DFT results

1. beta-Si3N4 in P63/m, Sc on Si's site, in its lowest form at each charge: DFT-r2SCAN (remark: the supercell may bias an open shell's anisotropy; not checked against measurements) slope of the defect formation energy versus biaxial strain in the (001) plane (tensile positive) for charge state 0 -305 meV/%, rate of change of the formation energy with uniaxial-stress tensile strain along [100], q = 0, lowest value over orientations -148 meV/%, maximum ∂E_form/∂ε over orientations, uniaxial tension along [100] with lateral relaxation, charge state 0 -45 meV/%
2. OH/H-terminated Si0.5Ge0.5(100) (OH on Si and H on Ge in each dimer, alternating sides of the row), etch step (*Ge)(*GeH)(*Si)Si(OH) + HF(g) + HF(g) → (*Ge)(*Si)SiF(OH) + *GeH2 + HF(g) (HF breaking the Si-Ge dimer bond, with a second HF as the proton's relay), at the Si that starts bonded to O at 1.66, Si at 2.36, Ge at 2.40 and Ge at 2.46 Å, whose 2.46 Å bond breaks, 1.22 nm² cell: transition-state theory on RPBE//r2SCAN+rVV10 (remark: r2SCAN+rVV10 missed its lab check on barriers; one random arrangement of the alloy) common logarithm of the rate coefficient in s⁻¹ for crossing the barrier from the adsorbed state at 25 °C -9.9, common logarithm of the rate coefficient in s⁻¹ for crossing the barrier from the adsorbed state at 250 °C -0.4, common logarithm of the rate coefficient in s⁻¹ for crossing the barrier from the adsorbed state at 600 °C 4.8
3. baddeleyite (zirconia), complex formed by the hydrogen interstitial and substitutional carbon on the oxygen site, charge 0, spin 1/2, on the O site with 3 Zr at a mean 2.09 Å, about C1 symmetry, nucleus: Zr with 6 O at 2.04 to 2.29 Å and 1 C at 2.33 Å, 2.33 Å from the atom with the most spin: PBEsol on HSE06 geometries (remark: this charge is never the stable one; the isotropic part is numerically unsure by about 3 MHz; the isotropic part lacks core polarization) a_iso(⁹¹Zr) -34.2 MHz
4. 4H-silicon carbide, silicon interstitial, net spin 0 μB at charge +4 and 1 μB at charge +3, in a metastable form at charge +3: HISS (remark: one charge is never the lowest (negative U); an unsure charge correction; such values missed their lab check) structural relaxation energy of the q = +4 state from the atomic positions of the q = +3 state 0.38 eV, Huang-Rhys parameter for charge state +4, from the relaxed geometry of charge state +3 4.9, effective mode energy in charge state +4, one-dimensional +4/+3 configuration coordinate 71 meV, structural relaxation energy of the q = +3 state from the atomic positions of the q = +4 state 0.27 eV, Huang-Rhys parameter for charge state +3, from the relaxed geometry of charge state +4 3.8, effective mode energy in charge state +3, one-dimensional +4/+3 configuration coordinate 59 meV
5. hydroxylated α-Al2O3(0001) surface with 15.3 bridging OH groups per nm², C atom (in C9H21O3Ti; bonded to H, O and 2 C; one of 3 alike) of the adsorbed product of the step O-H* + Ti(OiPr)4 → O-Ti(OiPr)3* + iPrOH, coverage 0.73 per nm²: r2SCAN ΔSCF on r2SCAN+rVV10 geometries (remark: not checked against measurements; the product may have lower forms) core-level C 1s binding-energy shift (relative to C bonded to H, O and 2 C in gaseous Ti(OiPr)4) -1.57 eV, initial-state part of the C 1s shift (relative to C bonded to H, O and 2 C in gaseous Ti(OiPr)4) -0.79 eV, final-state (screening) part of the C 1s shift (relative to C bonded to H, O and 2 C in gaseous Ti(OiPr)4) -0.78 eV
6. BaSn in Cmcm, r2SCAN structure, axes c < a < b: DFT-r2SCAN average Fermi velocity 4.57 ×10⁵ m/s
7. organosilicate glass (SiCOH) with CH3/Si = 1/3 (Si30C10O55H30 model), one CO molecule: transition-state theory on rev-vdW-DF2 on r2SCAN+rVV10 geometries (remark: not checked against measurements; the glass is a bond-switching model; uncertain by an order of magnitude or more; a real film may be far more permeable; in some cells the gas only turns or shifts at the saddle, or the top is approximate, as no saddle converged, or a lower path may be missing) lg P at 25 °C (permeability P in mol/(m·s·Pa), dilute permeant, median over 5 cells) -23.7, lg P at 200 °C (permeability P in mol/(m·s·Pa), dilute permeant, median over 5 cells) -20.4, lg P at 400 °C (permeability P in mol/(m·s·Pa), dilute permeant, median over 5 cells) -18.6
8. Si(100)-(2×1), with one H on each dimer atom, after replacing 1.7 H per nm² by Br, reaction H(surface) + 1/2 Br2(g) → Br(surface) + 1/2 H2(g), 1.18 nm² cell: RPBE//r2SCAN+rVV10 (remark: r2SCAN+rVV10 missed its lab check on metals) mean differential reaction energy over the range from zero to this coverage -1.17 eV
9. borosilicate glass with four B for every 15 Si, containing one interstitial Ru atom, charge 0, mean over cells: DFT-r2SCAN (remark: the glass is a bond-switching model) Bader charge of ruthenium (Ru) at the beginning of the diffusion hop 0.42 e, M_tot at the migration IS 2 μB, d_min(Ru–X), X = any atom, migration initial state 2.12 angstrom, distortion energy of the amorphous matrix in the initial state of migration 1.31 eV
10. dried amorphous SiO2 substrate with exposed, strained silicon sites and 1.4 × 10¹⁴ free OH groups per cm², C atom (in C2H5S; bonded to 2 H, C and S) of reacted EtSH (split into C2H5S (on Si) and H (on O)), coverage 0.69 per nm²: HSE06 ΔSCF on r2SCAN+rVV10 geometries (remark: its lab check passed, but had no case like this; one small patch, and a learned potential made the glass; the surface is metastable, as it has a lower form; other products may be lower) binding energy Eb of the carbon 1s level with respect to the vacuum level of the surface without adsorbates (calibrated to one measured line) 290.89 eV
11. polar o-HfO2 with 6.25% of the cations replaced by Co and 3.12% of the O sites left vacant as compensation, stress-free, one quasi-random Hf30Co2O62 cell: r2SCAN+rVV10 density 10.139 g/cc, effective polar vibrational mode frequency 307 1/cm
12. ferroelectric lithium tantalate in R3c, substitutional gallium on the tantalum site, with chemical potentials relative to the elements of 0 eV for Ga and 0 eV for Ta: r2SCAN with HSE06 band edges (remark: not checked against measurements) ΔEf(q = +4) with the Fermi energy at the VBM 4.29 eV, ΔEf(q = +3) with the Fermi energy at the VBM 4.61 eV, ΔEf(q = +2) with the Fermi energy at the VBM 6.01 eV, ΔEf(q = +1) with the Fermi energy at the VBM 7.30 eV, ΔEf(q = 0) with the Fermi energy at the VBM 8.94 eV, ΔEf(q = -1) with the Fermi energy at the VBM 10.05 eV
13. [VO2(O2)(OH)]²⁻ dissolved in water, roughly trigonal bipyramidal, singlet, ligand bound by 2 O; ligand, in any protonation state: peroxide: B3LYP-D4/C-PCM with 12 explicit outer waters mean vanadium–ligand oxygen bond length 1.899 angstrom, mean bond length ⟨V–O_oxo⟩ 1.654 angstrom, mean V–O(hydroxo) distance 1.892 angstrom, H-bond count with outer waters (solute as donor) 1, number of H-bonds accepted from outer-shell waters 8
14. a-In-Zn-O (cation ratio In:Zn = 1:5), Zn atom (bonded to 4 O at 1.90 to 2.01 Å), defect-free, quenched sample 1: HSE06 on r2SCAN geometries (remark: such values missed their lab check; a learned potential made the glass) ⁶⁷Zn C_Q -14.5 MHz
15. bulk GaAs (F-43m) in which C substitutes for 6.25% of the As (N_C = 1.4×10²¹ cm⁻³), periodic array of neutral dopants, at the undoped r2SCAN lattice, no spin-orbit coupling: TASK on r2SCAN geometries (remark: not checked against measurements) v_doped/v_undoped (band velocity at the Fermi surface, supercell folding corrected) 0.96, Bloch spectral weight of the unfolded band at the Fermi level EF 93 %, site-projected band weight on C (Fermi surface) 2.4 %, contribution of the replaced host atom to the band at the Fermi surface before doping 4.5 %
16. the reaction Ta(CH3O)3* → Ta(CH3O)2* + CH3O* on Si-terminated TaSi2(10-12): RPBE//rev-vdW-DF2 (remark: the surface itself rearranges; only an estimate, as no saddle converged) energy barrier for the surface reaction from the adsorbed initial state 0.78 eV